Computed values

Within r2SCAN, InGa3O6 (Cm) (temperature: 300, carriers: electrons, doping: 19) is found to have a longitudinal elastic constant supplied to AMSET of 252 GPa.